Computed values

With rSCAN, we obtain for monoclinic SrAsH in P2$_1$/m, no. 11 a hole mass (harmonic mean over directions) of 0.285 m_e.
With PBEsol, we obtain for Ba4SeTe3 in Pmmm a formation energy of -1.85 eV per atom.
With HSE06, we obtain for ScGe in Cmcm a lowest optical phonon at the zone centre (negative if imaginary) of 115.8 cm⁻¹.
Calculations on Re3MoSe2Te6 in P3m1 with r2SCAN+rVV10 yield a density of states within about 0.4 eV of the Fermi level of 0.430 states/eV per atom, a spin polarisation near the Fermi level of 41.04 % and a largest spin moment on one atom of 0.922 μB.